DFT results

Crystal & Space group & Case & Method & Remark & Result & experiment \\
\hline
Ta6VMo5C2N6 & #8 & dopants far apart & r2SCAN+D3(BJ)-ATM & doubtful: the reference from which the result counts may be unsound & energy change ΔE on forming the pair from isolated defects 0.046 eV & - \\
Sc2CrH6 & #225 & (111) facet, film thickness 15.0 Å & DFT (LDA) & - & electron affinity (EA) 2.74 eV & - \\
NbRu3 & #139 & (100) facet, film thickness 3.8 Å & optB88-vdW & - & workfunction 4.35 eV & - \\
Y2SnC & R-3m & (11-20) surface, 3.6 Å film & SOGGA & - & near-Fermi-level density of states (DOS, window half-width ≈ 0.2 eV) 0.463 states/eV per atom & - \\
CdAl4As4Se & #160 & (11-20) facet, film thickness 8.1 Å & LAK & - & ionization potential 5.75 eV & - \\
Ti2Fe2Rh2GaAl & #115 & - & DFT-r2SCAN & - & unit cell dimension a 4.190 Å; cell parameter along the c axis 5.927 Å & - \\
Sn3CuO4 & #38 & free-standing 2D crystal, 1-layer slab & DFT (LDA) & doubtful & workfunction 5.03 eV & - \\
IrGe4 & #152 & molybdenum-on-iridium substitution (Mo_{Ir}), 1 in every 6 substituted & rev-vdW-DF2 & - & near-Fermi-level density of states (DOS, window half-width ≈ 0.4 eV) 0.337 states/eV per atom & - \\
TaV3Te8 & #166 & free-standing 2D crystal, 2 ML & DFT (LDA) & - & workfunction 5.04 eV & - \\
Ba2HgAsSb & P-1 & neutral As vacancy, 30-atom cell & r2SCAN+D3(BJ) & - & calculated largest spacing between adjacent energy levels near the Fermi level 0.591 eV; calculated energy gap between occupied and unoccupied states 0.000 eV & - \\
NbPtCu4 & #216 & - & DFT (LDA) & doubtful: it includes the strain energy of another functional's geometry & formation energy per atom -0.17 eV atom⁻¹ & - \\
Ca4SnP & #123 & (101) facet, film thickness 4.1 Å & DFT-HSE06 & - & workfunction 2.22 eV & - \\
TaPdCu4 & F-43m & - & HSE12s & - & near-Fermi-level density of states (DOS, window half-width ≈ 0.4 eV) 0.353 states/eV per atom & - \\
trigonal BaSi2 & #164 & neutral interstitial nickel atom (Ni_{i}), 54-site supercell, μ_Si at the Si-rich limit & DFT-r2SCAN & - & defect formation energy 0.81 eV & - \\
CrFe2Rh & #139 & - & PET-OMat-S (machine-learned potential) & - & volume 12.6 Å³/atom & - \\
CaYSe2 & #123 & zirconium-on-calcium substitution (Zr_{Ca}), 1 in every 8 substituted & HSE12s & - & near-Fermi-level density of states (DOS, window half-width ≈ 0.4 eV) 0.292 states/eV per atom & - \\
Cd4STe3 & Pmm2 & Al substituting for Cd (next to 4 Te), 1 in 16 & DFT-HSE06 & - & calculated largest spacing between adjacent energy levels near the Fermi level 1.336 eV; calculated energy gap between occupied and unoccupied states 0.000 eV & - \\
TaTi2SnSe8 & P3m1 & Bi substituting for Ti (site 2 of 2), 25% Bi & r2SCAN+D3(BJ) & - & unit cell dimension a 3.652 Å; cell parameter along the c axis 24.75 Å; average nearest-neighbor distance at the 6-coordinate dopant site 2.816 Å; lattice volume change on a per-atom basis 3.443 % & - \\
Hf2Fe7 & #12 & - & DFT-PBEsol & - & near-Fermi-level density of states (DOS, window half-width ≈ 0.4 eV) 1.054 states/eV per atom; spin polarization around the Fermi energy -19.25 %; largest local magnetic moment (spin contribution) 2.115 Bohr magnetons & - \\
Ni3Fe & #123 & - & optB86b-vdW & - & near-Fermi-level density of states (DOS, window half-width ≈ 0.2 eV) 1.216 states/eV per atom; mean Fermi speed 2.688 10⁵ m/s; spin polarization around the Fermi energy -65.04 %; largest local magnetic moment (spin contribution) 2.532 Bohr magnetons & Fe0.25Ni0.75 (Pm-3m): ordered moment = 3.1 μB (single crystal, for Fe, 300 K, atomically ordered, neutron scattering) \\
Ta2WB2 & #127 & (100) facet, film thickness 15.2 Å & AM05 & - & near-Fermi-level density of states (DOS, window half-width ≈ 0.2 eV) 0.415 states/eV per atom & - \\
Ba2AuN & #166 & - & DFT-PBEsol & - & bulk modulus K 42 GPa & - \\
Ca2MoO5 & #5 & (100) facet, film thickness 4.3 Å & DFT-PBEsol & - & ionization potential 5.02 eV & - \\
MgZrCu4 & F-43m & neutral Mg-on-Zr antisite, 24-atom cell, from the pure elements & DFT-HSE06 & doubtful: it includes the strain energy of another functional's geometry & defect formation energy -0.15 eV & - \\